compound; space group; experiment; method; result
GaN₅Ti₂Zn₂; Cc; -; r2SCAN meta-GGA; "mass density 5.13 g/cm3; ΔE vs. competing phases 23 meV per atom; atomization energy per atom 4.87 eV/atom"
Be₄PtRh; F222; -; r2SCAN meta-GGA; "mass density 9.12 g/cm3; ΔE vs. competing phases 18 meV per atom; atomization energy per atom 5.00 eV/atom; electronic DOS g(E_F) 0.22 per eV per atom"
Au₂Ca₄O₉; P3̄c1; -; r2SCAN meta-GGA; "mass density 5.65 g/cm3; ΔE vs. competing phases 185 meV per atom; atomization energy per atom 4.40 eV/atom"
CsGe₉K₃; I4mm; -; r2SCAN meta-GGA; "mass density 3.60 g/cm3; ΔE vs. competing phases 34 meV per atom; atomization energy per atom 3.09 eV/atom"
Tl2Ge2O7; P41212; -; r2SCAN meta-GGA; "mass density 7.75 g/cm3; ΔE vs. competing phases 50 meV per atom; atomization energy per atom 4.19 eV/atom"
BeCo₂Si; Fm3̄m; -; r2SCAN meta-GGA; "mass density 6.86 g/cm3; ΔE vs. competing phases -53 meV per atom; atomization energy per atom 4.96 eV/atom; electronic DOS g(E_F) 0.28 per eV per atom"
CoReV₂; P4/mmm; -; r2SCAN meta-GGA; "mass density 11.09 g/cm3; ΔE vs. competing phases 25 meV per atom; atomization energy per atom 5.68 eV/atom; electronic DOS g(E_F) 0.57 per eV per atom"
ZrNi3Be2; Cmmm; -; DFT-LDA; "mass density 7.14 g/cm3; ΔE vs. competing phases 39 meV per atom; electronic DOS g(E_F) 0.60 per eV per atom"
CuSnZr; P6₃mc; -; r2SCAN+rVV10; "mass density 8.16 g/cm3; ΔE vs. competing phases 11 meV per atom; atomization energy per atom 4.98 eV/atom; electronic DOS g(E_F) 0.39 per eV per atom"
Ni₂₀P₁₃Zr₆; P6̄; -; r2SCAN meta-GGA; "mass density 7.31 g/cm3; ΔE vs. competing phases -36 meV per atom; atomization energy per atom 5.33 eV/atom; electronic DOS g(E_F) 0.46 per eV per atom"
Al₃Na₃S₈Zn₂; P4̄; -; r2SCAN meta-GGA; "mass density 2.55 g/cm3; ΔE vs. competing phases 54 meV per atom; atomization energy per atom 3.79 eV/atom"
V2Be3Si; P63/mmc; -; r2SCAN meta-GGA; "mass density 4.30 g/cm3; ΔE vs. competing phases -113 meV per atom; atomization energy per atom 4.70 eV/atom; electronic DOS g(E_F) 0.23 per eV per atom"
AlCLuTc₂; Cmcm; -; r2SCAN meta-GGA; "mass density 8.95 g/cm3; ΔE vs. competing phases 150 meV per atom; atomization energy per atom 5.98 eV/atom; electronic DOS g(E_F) 0.47 per eV per atom"
bismuth iridate pyrochlore; -; -; r2SCAN meta-GGA; "mass density 11.01 g/cm3; ΔE vs. competing phases -9 meV per atom; atomization energy per atom 4.63 eV/atom; electronic DOS g(E_F) 0.37 per eV per atom"
PbMg2O4; P4122; -; r2SCAN meta-GGA; "mass density 6.20 g/cm3; ΔE vs. competing phases 25 meV per atom; atomization energy per atom 4.62 eV/atom"
CRe₂V₂; P3̄m1; -; r2SCAN meta-GGA; "mass density 13.20 g/cm3; ΔE vs. competing phases 111 meV per atom; atomization energy per atom 6.66 eV/atom; electronic DOS g(E_F) 0.68 per eV per atom"
C₃Ta₅W; P3m1; -; r2SCAN meta-GGA; "mass density 15.30 g/cm3; ΔE vs. competing phases 41 meV per atom; atomization energy per atom 8.43 eV/atom; electronic DOS g(E_F) 0.24 per eV per atom"
B₆Sc₂Y; P6/mmm; -; r2SCAN meta-GGA; "mass density 4.20 g/cm3; ΔE vs. competing phases 13 meV per atom; atomization energy per atom 6.28 eV/atom; electronic DOS g(E_F) 0.28 per eV per atom"
FN₃Ta₂; P2₁; -; r2SCAN meta-GGA; "mass density 10.57 g/cm3; ΔE vs. competing phases 48 meV per atom; atomization energy per atom 6.86 eV/atom"
Ir₂Si; P6̄2m; Ir2Si (Pnma): density 17.066 g/cm³ (X-ray); r2SCAN meta-GGA; "mass density 16.43 g/cm3; ΔE vs. competing phases 222 meV per atom; atomization energy per atom 6.65 eV/atom; electronic DOS g(E_F) 0.76 per eV per atom"
TaNiB; P-3m1; -; r2SCAN meta-GGA; "mass density 11.84 g/cm3; ΔE vs. competing phases 396 meV per atom; atomization energy per atom 6.54 eV/atom; electronic DOS g(E_F) 0.54 per eV per atom"
Hf₂MgN₂; P3̄m1; -; vdW-DF-cx; "mass density 10.08 g/cm3; ΔE vs. competing phases 437 meV per atom; electronic DOS g(E_F) 0.58 per eV per atom"
C₉Rb; C2/m; -; r2SCAN meta-GGA; "mass density 2.38 g/cm3; ΔE vs. competing phases 0 meV per atom; atomization energy per atom 6.98 eV/atom; electronic DOS g(E_F) 0.20 per eV per atom"
Hf3Ta5C4; Pmc21; -; r2SCAN meta-GGA; "mass density 14.09 g/cm3; ΔE vs. competing phases 72 meV per atom; atomization energy per atom 8.11 eV/atom; electronic DOS g(E_F) 0.45 per eV per atom"